DFT results

intermetallic Sc3RuGa2Al3 (space group P-62m)
functional: PET-OMat-S (machine-learned potential)
bulk modulus: 95 GPa

intermetallic CoNi2Zn3 (space group P4/mmm)
functional: DFT-HSE06
bulk modulus: 159 GPa

Cu3TaSe2Te2 (space group Cmm2)
functional: DFT-PBEsol
bulk modulus: 38 GPa

HfPt2Ag (space group I4/mmm)
functional: PET-OMat-S (machine-learned potential)
bulk modulus: 188 GPa

RbSc2F7 (space group Cmmm)
functional: DFT-PBEsol
bulk modulus: 81 GPa

intermetallic MoWV8 (space group P-1)
functional: PET-OMat-S (machine-learned potential)
bulk modulus: 185 GPa

Y4OS3 (space group Cmmm)
functional: MACE-MPA-0 (machine-learned potential)
bulk modulus: 97 GPa

LaYIn2O6 (lanthanum yttrium indium oxide) (space group Pmn21)
functional: DFT-PBEsol
bulk modulus: 156 GPa

intermetallic Ti2CoAl3 (space group R-3m)
functional: DFT-PBEsol
bulk modulus: 141 GPa

NaLi2WO3F3 (space group R3)
functional: DFT-PBEsol
bulk modulus: 54 GPa

intermetallic Sc3IrIn2Al3 (space group P-62m)
functional: DFT-PBEsol
bulk modulus: 94 GPa

intermetallic TiIr2Ga (space group I4/mmm)
functional: DFT-PBEsol
bulk modulus: 255 GPa